Calculated properties

Within SevenNet-0 (machine-learned potential), TaMoRuCo5 (space group Pmm2) is found to have a K0 of 248 GPa. PtPd2CoS6 (space group R-3) was studied in MACE-MPA-0 (machine-learned potential), where its K0 equals 80 GPa. Within DFT-HSE06, Ru5MoSi4 (space group P4/mmm) is found to have a K0 of 299 GPa. Within DFT-PBEsol, Al4FeSc2Ge2 (space group I4/mmm) is found to have a K0 of 102 GPa. B4P3As (space group P3m1) was studied in GFN1-xTB (tight binding), where its K0 equals 161 GPa. Within PET-OMAD-S (machine-learned potential), Al2ZnLaSi (space group I4mm) is found to have a K0 of 81 GPa. MgZnSe2 (space group I-42d) was studied in DFT-PBEsol, where its K0 equals 56 GPa. PdAuIn4 (space group P4/mmm) was studied in PET-OMat-S (machine-learned potential), where its K0 equals 56 GPa. Within PET-OMat-S (machine-learned potential), Ga3InP2Sb2 (space group I-4m2) is found to have a K0 of 52 GPa. Within DFT-HSE06, HfPd2O6 (space group P-31m) is found to have a K0 of 235 GPa. Within PET-OMat-S (machine-learned potential), Pd5NiSi3 (space group I-4m2) is found to have a K0 of 155 GPa. Ta2HfSiC4 (space group P3m1) was studied in DFT-PBEsol, where its K0 equals 193 GPa.